When BaB2HfO6 (space group R-3, No. 148) ([11-20] axis strained uniaxially by +2%) is calculated with MACE-MPA-0+D3(BJ) (machine-learned potential), the lowest optical phonon frequency at Γ (imaginary shown as negative) is 74.75 cm-1.
When RhCo7 (space group Fm-3m) is calculated with PBEsol, the lowest optical phonon frequency at Γ (imaginary shown as negative) is 101.9 cm-1.